r2SCAN predicts that YMoO4 [P-1] has a volume per atom of 13.1 A^3/atom.